First-principles data

G₀W₀@r2SCAN+U gives ferropseudobrookite (ferrous dititanate) (start: r²SCAN+U) a G0W0(r2SCAN+U) quasiparticle gap of 1.20 eV, a G0W0/r2SCAN+U lowest spin-allowed direct bandgap of 1.23 eV, a conduction band edge spin splitting (G0W0 on r2SCAN+U) of 0.00 eV and an energy separation between the spin-up and spin-down VBMs in one-shot GW starting from r2SCAN+U of 0.00 eV.
G₀W₀@r2SCAN+U predicts that Y2MnFeO6 (P21/c) (start: r²SCAN+U) has a G0W0(r2SCAN+U) quasiparticle gap of 2.19 eV, a G0W0/r2SCAN+U lowest spin-allowed direct bandgap of 2.45 eV, a conduction band edge spin splitting (G0W0 on r2SCAN+U) of 0.00 eV and an energy separation between the spin-up and spin-down VBMs in one-shot GW starting from r2SCAN+U of 0.00 eV.